When a surface Ni atom (bonded to 6 Al and 4 Ni, and to Mg of the adsorbate; 0.1 Å below the adsorbate-free surface's top heavy atom; one of 2 alike) beside adsorbed MgCp2 (with a ligand detached from its metal) on bare, unpassivated (110) NiAl (surface concentration Γ = 1.08 nm⁻²) is calculated with RPBE ΔSCF on r2SCAN+rVV10 geometries (remark: its lab check passed, but had no case like this; partly dissociated, with a bond stretched by over 18%), the Ni 2p3/2 binding energy (referenced to the Fermi level, calibrated to one measured line) is 852.68 eV and the Ni 2p3/2 binding energy shift relative to the substrate peak is -0.19 eV.
We ran PBEsol ΔSCF on r2SCAN+rVV10 geometries on a surface Ni atom (bonded to 4 Si, and to S of the adsorbate; 0.2 Å above the adsorbate-free surface's top heavy atom) beside reacted SF4 (split into F2S (on Ni) and 2 × F (on Si)) on bare NiSi(010), in the setting Pnma, whose b is the shortest axis (coverage 0.89 per nm²) (remark: its lab check passed, but had no case like this; the thin slab distorts; the surface is metastable, as it has a lower form; its calibration, in a metal, may not carry over; other products may be lower) and found that its Ni 2p3/2 binding energy (referenced to the Fermi level, calibrated to one measured line) is 853.48 eV.